BaCu in P6₃/mmc, hexagonal, (10-10) surface, 11.7-Å-thick slab; PBE; average nearest-neighbour interatomic distance 2.874 Å; slab thickness between the outermost nuclei 10.20 Å; minimum distance between any two atoms 2.468 Å
Ga₂TeSe in R-3m, rhombohedral, (11-20) surface, 4.0-Å-thick slab; PBEsol; average nearest-neighbour interatomic distance 2.598 Å; slab thickness between the outermost nuclei 2.821 Å; minimum distance between any two atoms 2.542 Å
HfTiNbN₃ in Imm2, orthorhombic, (010) surface, 4.4-Å-thick slab; PBEsol; average nearest-neighbour interatomic distance 2.134 Å; slab thickness between the outermost nuclei 2.579 Å; minimum distance between any two atoms 2.100 Å
B20 MnSi, (001) surface, 9.0-Å-thick slab; PBE; average nearest-neighbour interatomic distance 2.333 Å; slab thickness between the outermost nuclei 7.626 Å; minimum distance between any two atoms 2.292 Å
WCSe in Pmn2₁, orthorhombic, 2D form, thickness 1 layer; PBE+D3(BJ); average nearest-neighbour interatomic distance 2.031 Å; out-of-plane distance between the outermost atoms 4.633 Å; unit cell dimension a 3.091 Å; b 4.333 Å
ScV₄N₅ in P4/mmm, tetragonal, (101) surface, 11.3-Å-thick slab; PBE (remark: doubtful: the cells may differ in a second way, such as a distortion that only some of them made, so their differences needn't come from the stated change); average nearest-neighbour interatomic distance 1.863 Å; slab thickness between the outermost nuclei 8.382 Å; minimum distance between any two atoms 1.798 Å
VTaC₂ in R-3m, rhombohedral, (10-10) surface, 4.4-Å-thick slab; PBE; average nearest-neighbour interatomic distance 1.988 Å; slab thickness between the outermost nuclei 3.453 Å; minimum distance between any two atoms 1.881 Å
rock-salt RbCl, (001) surface, 9.8-Å-thick slab; PBEsol; average nearest-neighbour interatomic distance 3.251 Å; slab thickness between the outermost nuclei 6.520 Å; minimum distance between any two atoms 3.241 Å
Co2AsSb in Cm, (010) surface, 5.5 Å film; PBEsol; average nearest-neighbour interatomic distance 2.312 Å; slab thickness between the outermost nuclei 3.769 Å; minimum distance between any two atoms 2.223 Å
V₂NbTa₂C₅ in Immm, orthorhombic, (010) surface, 8.8-Å-thick slab; PBE; average nearest-neighbour interatomic distance 2.084 Å; slab thickness between the outermost nuclei 6.745 Å; minimum distance between any two atoms 1.978 Å
TiO in P-62m, (10-10) surface, 15.6 Å film; LDA; average nearest-neighbour interatomic distance 1.986 Å; slab thickness between the outermost nuclei 13.84 Å; minimum distance between any two atoms 1.942 Å
GeBiSbTe4 in R3m, sheet, 2 layers; rev-vdW-DF2; average nearest-neighbour interatomic distance 3.024 Å; out-of-plane distance between the outermost atoms 24.74 Å; average layer spacing d_avg 13.78 Å